We ran HSE06 on r2SCAN geometries on a Ga atom (neighbours O at 1.90, 1.90, 1.93, 2.01 and 2.03 Å; nearest metal Ga at 2.86 Å; 3.57 Å from the defect) at an O vacancy (charge +2; the missing O was bonded to 3 Ga; nearest metals Ga at 1.4 Å, Ga at 2.0 Å, Ga at 2.3 Å, Ga at 2.7 Å and Ga at 3.3 Å) in Ga2O3 in the amorphous state (remark: such values missed their lab check; a learned potential made the glass) and found that its quadrupole coupling C_Q of ⁷¹Ga is -18.3 MHz and its field-gradient asymmetry η is 0.87.
We ran r²SCAN on a Ga atom (bonded to 4 O; 3.84 Å from the defect) at an O vacancy (charge 0; the missing O was bonded to 2 Ga and 1 Zn; nearest metals Zn at 1.3 Å, Ga at 1.5 Å, Ga at 2.9 Å, Ga at 3.2 Å and Ga at 3.3 Å) in non-crystalline In–Ga–Zn oxide with [In]:[Ga]:[Zn] = 1:4:1 (remark: such values missed their lab check; a learned potential made the glass; the sign means little, as η is near 1) and found that its quadrupole coupling C_Q of ⁷¹Ga is 12.0 MHz and its field-gradient asymmetry η is 0.98.
We ran LAK on r2SCAN geometries on a Ga atom (bonded to 4 O at 1.81 to 1.88 Å) in amorphous In-Ga oxide (In:Ga = 1:5) (defect-free, quenched sample 3) (remark: such values missed their lab check; a learned potential made the glass; the sign means little, as η is near 1) and found that its quadrupole coupling C_Q of ⁷¹Ga is -15.6 MHz.
We ran LAK on r2SCAN geometries on a Ga atom (bonded to 4 O at 1.84 to 1.89 Å) in Ga-Zn-O in the amorphous phase (Ga:Zn at. ratio 1:1) (defect-free, quenched sample 3) (remark: such values missed their lab check; a learned potential made the glass) and found that its quadrupole coupling C_Q of ⁷¹Ga is 10.8 MHz.
We ran LAK on r2SCAN geometries on a Ga atom (with a share of the trapped electrons; neighbours O at 1.87, 1.92 and 1.98 Å; nearest metal Ga at 2.56 Å; 1.45 Å from the defect) at an O vacancy (charge 0; the missing O was bonded to 2 Ga and 1 Zn; nearest metals Ga at 1.4 Å, Ga at 1.6 Å, Zn at 2.4 Å, Ga at 3.1 Å and Ga at 3.3 Å) in Ga-Zn-O in the amorphous phase (Ga:Zn at. ratio 2:1) (remark: such values missed their lab check; a learned potential made the glass) and found that its quadrupole coupling C_Q of ⁷¹Ga is -15.3 MHz and its field-gradient asymmetry η is 0.46.
We ran HSE06 on r2SCAN geometries on a Ga atom (bonded to 5 O; 2.62 Å from the defect) at an O vacancy (charge +2; the missing O was bonded to 1 In and 2 Ga; nearest metals Ga at 2.1 Å, In at 2.1 Å, Ga at 2.2 Å, Ga at 2.6 Å and Ga at 3.4 Å) in In-Ga-O in the amorphous phase (In:Ga at. ratio 1:2) (remark: such values missed their lab check; a learned potential made the glass; the sign means little, as η is near 1) and found that its quadrupole coupling C_Q of ⁷¹Ga is -6.1 MHz.
When a Ga atom (bonded to 5 O at 1.85 to 2.25 Å) in Ga-Zn-O in the amorphous phase (Ga:Zn at. ratio 5:1) (defect-free, quenched sample 5) is calculated with r2SCAN with semicore states (remark: such values missed their lab check; a learned potential made the glass; the sign means little, as η is near 1), the quadrupole coupling C_Q of ⁷¹Ga is 21.7 MHz.
When a Ga atom (bonded to 4 O; 3.44 Å from the defect) at an O vacancy (charge 0; the missing O was bonded to 1 Ga and 3 Zn; nearest metals Ga at 1.6 Å, Zn at 1.6 Å, Zn at 2.1 Å, Zn at 2.4 Å and Ga at 3.4 Å) in non-crystalline In–Ga–Zn oxide with [In]:[Ga]:[Zn] = 1:3:6 is calculated with HSE06 on r2SCAN geometries (remark: such values missed their lab check; a learned potential made the glass), the quadrupole coupling C_Q of ⁷¹Ga is 9.0 MHz.
We ran LAK on r2SCAN geometries on a Ga atom (bonded to 4 O; 3.54 Å from the defect) at an O vacancy with one H 3.0 Å away (charge -1; as H on metal; the missing O was bonded to 2 Ga and 1 Zn; the metals nearest to the vacant site are Zn at 1.8 Å, In at 2.0 Å, In at 2.5 Å, Ga at 3.3 Å and Ga at 3.5 Å) in non-crystalline In–Ga–Zn oxide with [In]:[Ga]:[Zn] = 2:3:1 (remark: such values missed their lab check; a learned potential made the glass; metals trap two of the electrons, and in HSE06 such forms are almost never as stable as charge +1; includes a lasting rearrangement of the glass) and found that its quadrupole coupling C_Q of ⁷¹Ga is 12.0 MHz.
We ran LAK on r2SCAN geometries on a Ga atom (bonded to 4 O; 2.88 Å from the defect) at an O vacancy holding two H (charge +2; as one H on metal and a hydroxyl; the missing O was bonded to 2 Ga and 1 Zn; nearest metals Ga at 1.7 Å, Zn at 2.0 Å, Ga at 2.9 Å, Zn at 3.0 Å and Ga at 3.3 Å) in amorphous Ga-Zn oxide (Ga:Zn = 1:5) (remark: such values missed their lab check; a learned potential made the glass) and found that its quadrupole coupling C_Q of ⁷¹Ga is -16.2 MHz.
We ran r²SCAN on a Ga atom (bonded to 5 O; 3.63 Å from the defect) at an O vacancy holding two H (charge +2; as one H on metal and a hydroxyl; the missing O was bonded to 3 In and 1 Zn; nearest metals In at 2.1 Å, In at 2.1 Å, Zn at 2.5 Å, In at 2.6 Å and Zn at 3.2 Å) in amorphous In-Ga-Zn oxide (In:Ga:Zn = 2:1:3) (remark: such values missed their lab check; a learned potential made the glass; the sign means little, as η is near 1) and found that its quadrupole coupling C_Q of ⁷¹Ga is 9.2 MHz and its field-gradient asymmetry η is 0.98.